Calculated properties

Compound & Symmetry & System & Functional & Result \\
\hline
TaVCo6 & P-6m2 & at 8 GPa & DFT (r2SCAN) & lattice parameter along the a axis 4.991 angstrom; c-axis length 4.016 angstrom; mass per unit volume 11.22 g/cm3; average nearest-neighbor distance ⟨d_NN⟩ 2.422 angstrom; minimum first-shell distance around Co 2.358 angstrom; maximum distance from Co to its first-shell neighbors 2.633 angstrom \\
Co3PdGeSi3 & R3 & uniaxially strained by -1.2% along [0001] & DFT-PBE & lattice parameter along the a axis 6.474 angstrom; c-axis length 7.991 angstrom; mass per unit volume 7.558 g/cm3; average nearest-neighbor distance ⟨d_NN⟩ 2.361 angstrom; minimum first-shell distance around Si 2.342 angstrom; maximum distance from Si to its first-shell neighbors 2.985 angstrom \\
MgAl2ZrO6 (magnesium aluminum zirconium oxide) & R32 & pressure: 1.5 GPa & DFT-PBE & lattice parameter along the a axis 5.136 angstrom; c-axis length 12.60 angstrom; mass per unit volume 4.594 g/cm3; average nearest-neighbor distance ⟨d_NN⟩ 1.919 angstrom; minimum first-shell distance around O 1.883 angstrom; maximum distance from O to its first-shell neighbors 2.014 angstrom \\
Mo2O3S3 & C2/m & - & DFT-PBEsol & lattice parameter along the a axis 8.463 angstrom; unit-cell edge length b 9.336 angstrom; c-axis length 3.761 angstrom; mass per unit volume 3.756 g/cm3; average nearest-neighbor distance ⟨d_NN⟩ 2.047 angstrom; β angle of the conventional unit cell 90.04 degrees \\
Ti-Ta-Co-Al compound TiTaCoAl5 & P4/mmm & - & DFT-PBE & lattice parameter along the a axis 3.800 angstrom; c-axis length 8.424 angstrom; mass per unit volume 5.769 g/cm3; average nearest-neighbor distance ⟨d_NN⟩ 2.687 angstrom \\
TaSbO5 & Pm & +0.8% biaxial strain parallel to (100) & DFT (LDA) & lattice parameter along the a axis 3.831 angstrom; unit-cell edge length b 3.843 angstrom; c-axis length 6.746 angstrom; mass per unit volume 6.652 g/cm3; average nearest-neighbor distance ⟨d_NN⟩ 1.922 angstrom; minimum first-shell distance around Sb 1.922 angstrom \\
Ag4CuNiSn2 & Pm & -3.6% biaxial strain in the (001) plane & DFT-PBE & lattice parameter along the a axis 4.886 angstrom; unit-cell edge length b 4.479 angstrom; c-axis length 6.372 angstrom; mass per unit volume 9.419 g/cm3; average nearest-neighbor distance ⟨d_NN⟩ 2.778 angstrom; minimum first-shell distance around Ni 2.692 angstrom \\
PHF2 & P2_12_12_1 & - & r2SCAN+D3(BJ) & lattice parameter along the a axis 4.265 angstrom; unit-cell edge length b 6.099 angstrom; c-axis length 7.501 angstrom; mass per unit volume 2.382 g/cm3; average nearest-neighbor distance ⟨d_NN⟩ 1.507 angstrom; minimum first-shell distance around F 1.600 angstrom \\